DFT results

compound	symmetry	system	functional	result
SnHgS2	No. 166	-	MACE-MPA-0 (machine-learned potential)	formation energy per atom -0.2 eV per atom
HfPtS4	No. 10	-1% biaxial strain in the (100) plane	PET-OMAD-S+D3(BJ) (machine-learned potential)	volume 18 Å3/atom